Computed values

1. MgCaSe2 (space group #12): PBEsol volume 27.5 Å³ per atom